Computed values

With r²SCAN+rVV10, we obtain for polar orthorhombic (Pca21) Hf0.5Zr0.5O2 with Cr on 12.5% of the cation sites and compensating vacancies on 3.12% of the O sites (stress-free, one quasi-random Hf14Zr14Cr4O62 cell) a mean Born effective charge of Cr of 3.38 e, a mean Born effective charge of Hf of 5.21 e, a mean Born effective charge of Zr of 5.33 e and a mean Born effective charge of O of -2.60 e.